DFT results

compound	symmetry	theory	remark	ΔH_mix relative to Rh₂CuAl₃ (P4/mmm) and Pt₂CuAl₃ (P4/mmm) [meV atom⁻¹]
Pt3RhCu2Al6	I4mm	r²SCAN	doubtful: the cell and its end members may not have kept one structure	5.341